Computed values

formula & system & theory & remark & ¹¹⁵In nuclear quadrupole coupling constant (C_Q) [MHz] & EFG tensor asymmetry \\
\hline
amorphous InGaZnO4 (a-InGaZnO4) & In atom (bonded to 5 O; 3.50 Å from the defect) at interstitial H (charge -1; as H on metal; nearest metals Ga at 1.5 Å, Zn at 2.3 Å, Ga at 2.5 Å, Ga at 2.9 Å and Zn at 3.0 Å) & DFT-r2SCAN & such values missed their lab check, which had only other elements; a learned potential made the glass; the structure isn't a minimum in HSE06; usually not the lowest form at this charge & 206 & 0.57 \\